Simulation summary

MoO3 (R3c) | r2SCAN | mean Bader charge (Mo): 2.88 e | mean Bader charge (O): -0.96 e